β-Si3N4 (P63/m), Al on Si's site next to Si on N's site, on the N site with 3 Si neighbours at a mean 1.73 Å, net spin 0 μB at charge 0 and 1 μB at charge -1, in a metastable form at charge -1 by r2SCAN (remark: one charge is never the lowest (negative U); the pair isn't bound at some charges; such values missed their lab check) => emission FWHM at 0 K for hole capture in charge state -1 0.43 eV
zinc-blende GaP (F-43m), tin-for-phosphorus substitution, net spin 2 μB at charge +1 and 1 μB at charge 0 by DD-r2SCAN (remark: the spin is unsure; such values missed their lab check) => emission linewidth at 0 K for electron capture by the +1 charge state 0.18 eV
ordered Hf0.5Zr0.5O2 (Pc), sulfur-for-oxygen substitution, on the O site with 2 Hf + 1 Zr neighbours at a mean 2.11 Å, net spin 1 μB at charge +1 and 0 μB at charge 0 by DD-r2SCAN (remark: one charge is never the lowest (negative U); such values missed their lab check) => emission linewidth at 0 K for electron capture by the +1 charge state 0.51 eV
monoclinic HfO2, aluminum-for-hafnium substitution complexed with a vacancy on the oxygen sublattice, on the O site with 3 Hf neighbours at a mean 2.08 Å, net spin 1 μB at charge 0 and 0 μB at charge -1, in a metastable form at charge -1 by HISS (remark: the host also self-traps holes; such values missed their lab check) => emission FWHM at 0 K for hole capture in charge state -1 0.51 eV
rhombohedral LaAlO3 (R-3c), copper-for-aluminum substitution, net spin 0 μB at charge +2 and 1 μB at charge +1 by DD-r2SCAN (remark: the spin is unsure; a lower electronic state was found; such values missed their lab check) => emission linewidth at 0 K for electron capture by the +2 charge state 0.55 eV
monoclinic ZrO2 (P21/c), interstitial O, net spin 1 μB at charge -1 and 0 μB at charge -2 by HSE06 (remark: one charge is never the lowest (negative U); such values missed their lab check) => emission linewidth at 0 K for electron capture by the -1 charge state 0.66 eV
4H-SiC (P63mc), P on C's site next to a vacancy of C, on the hexagonal site of C and the quasi-cubic site of C, net spin 0 μB at charge +1 and 1 μB at charge 0 by HISS (remark: one charge is never the lowest (negative U); such values missed their lab check) => emission linewidth at 0 K for electron capture by the +1 charge state 0.36 eV, emission FWHM at 0 K for hole capture in charge state 0 0.42 eV
tetragonal GeO2, vacancy on the germanium sublattice, net spin 1 μB at charge -3 and 0 μB at charge -4 by HISS (remark: such values missed their lab check) => emission FWHM at 0 K for hole capture in charge state -4 0.62 eV
HfSiO4 (I41/amd), vanadium-for-hafnium substitution, net spin 2 μB at charge -1 and 3 μB at charge -2 by HISS (remark: such values missed their lab check) => emission linewidth at 0 K for electron capture by the -1 charge state 0.66 eV, emission FWHM at 0 K for hole capture in charge state -2 0.56 eV
diamond cubic Si (Fd-3m), substitutional aluminum atom complexed with a substitutional gallium atom, net spin 1 μB at charge -1 and 0 μB at charge -2 by DD-r2SCAN (remark: the pair isn't bound at some charges; such values missed their lab check) => emission FWHM at 0 K for hole capture in charge state -2 0.16 eV
sinoite (Si2N2O), cobalt-for-silicon substitution, net spin 5 μB at charge 0 and 4 μB at charge -1 by DD-r2SCAN (remark: such values missed their lab check) => emission linewidth at 0 K for electron capture by the 0 charge state 0.58 eV, emission FWHM at 0 K for hole capture in charge state -1 0.57 eV
wurtzite GaN, phosphorus-for-nitrogen substitution complexed with a vacancy on the nitrogen sublattice, net spin 0 μB at charge +1 and 1 μB at charge 0, in a metastable form at charge +1 by DD-r2SCAN (remark: such values missed their lab check) => emission FWHM at 0 K for hole capture in charge state 0 0.40 eV
alpha-Al2O3 (R-3c), Sn on Al's site, net spin 0 μB at charge +1 and 1 μB at charge 0 by r2SCAN (remark: one charge is never the lowest (negative U); such values missed their lab check) => emission FWHM at 0 K for hole capture in charge state 0 0.72 eV
zinc-blende Si0.5Ge0.5 (F-43m), phosphorus-for-germanium substitution complexed with a vacancy on the germanium sublattice, an ordered alloy, net spin 0 μB at charge +1 and 1 μB at charge 0, in a metastable form at charge 0 by DD-r2SCAN (remark: the same atoms are lower as another defect; such values missed their lab check) => emission linewidth at 0 K for electron capture by the +1 charge state 0.09 eV
cubic Y2O3, nitrogen-for-oxygen substitution, net spin 1 μB at charge +4 and 2 μB at charge +3, in a metastable form at charge +3 by DD-r2SCAN (remark: it has rearranged away from the named sites; one charge is never the lowest (negative U); such values missed their lab check) => emission linewidth at 0 K for electron capture by the +4 charge state 0.50 eV
beta-Ga2O3, titanium-for-gallium substitution complexed with a vacancy on the oxygen sublattice, on the Ga site with 6 O neighbours at a mean 2.00 Å and the O site with 4 Ga neighbours at a mean 2.01 Å, net spin 0 μB at charge +3 and 1 μB at charge +2 by DD-r2SCAN (remark: one charge is never the lowest (negative U); the pair isn't bound at some charges; such values missed their lab check) => emission linewidth at 0 K for electron capture by the +3 charge state 0.62 eV
bixbyite In2O3, titanium-for-indium substitution complexed with a vacancy on the oxygen sublattice, on the In site with 6 O neighbours at a mean 2.19 Å, net spin 1 μB at charge +2 and 0 μB at charge +1, in a metastable form at charge +1 by HSE06 (remark: a lower state was found; one charge is never the lowest (negative U); the pair isn't bound at some charges; the host also self-traps holes; such values missed their lab check) => emission FWHM at 0 K for hole capture in charge state +1 0.38 eV
2H-AlN, tantalum-for-aluminum substitution, net spin 0 μB at charge +2 and 1 μB at charge +1 by r2SCAN (remark: such values missed their lab check) => emission linewidth at 0 K for electron capture by the +2 charge state 0.47 eV, emission FWHM at 0 K for hole capture in charge state +1 0.50 eV
MgO (Fm-3m), lead-for-magnesium substitution, net spin 1 μB at charge +1 and 0 μB at charge 0 by DD-r2SCAN (remark: such values missed their lab check) => emission linewidth at 0 K for electron capture by the +1 charge state 0.80 eV, emission FWHM at 0 K for hole capture in charge state 0 0.73 eV
BN (F-43m), Fe on B's site, net spin 0 μB at charge +1 and 1 μB at charge 0, in a metastable form at charge 0 by DD-r2SCAN (remark: a lower electronic state was found; such values missed their lab check) => emission linewidth at 0 K for electron capture by the +1 charge state 0.62 eV, emission FWHM at 0 K for hole capture in charge state 0 0.57 eV
C (Fd-3m), nitrogen–vacancy centre, net spin 0 μB at charge +1 and 1 μB at charge 0 by HSE06 (remark: may be a broken-symmetry spin state; such values missed their lab check) => emission linewidth at 0 K for electron capture by the +1 charge state 0.24 eV, emission FWHM at 0 K for hole capture in charge state 0 0.23 eV
zinc-blende CdTe (F-43m), Pd on Cd's site, net spin 3 μB at charge +1 and 2 μB at charge 0 by DD-r2SCAN (remark: such values missed their lab check) => emission linewidth at 0 K for electron capture by the +1 charge state 0.09 eV
alpha-quartz SiO2 (P3221), vacancy on the silicon sublattice complexed with hydrogen at an interstitial site, net spin 1 μB at charge -2 and 0 μB at charge -3, in a metastable form at charge -2 by HSE06 (remark: one charge is never the lowest (negative U); an unsure charge correction; such values missed their lab check) => emission linewidth at 0 K for electron capture by the -2 charge state 0.68 eV, emission FWHM at 0 K for hole capture in charge state -3 0.57 eV
zinc-blende ZnSe (F-43m), hydrogen at an interstitial site, net spin 1 μB at charge 0 and 0 μB at charge -1 by HSE06 (remark: one charge is never the lowest (negative U); such values missed their lab check) => emission FWHM at 0 K for hole capture in charge state -1 0.19 eV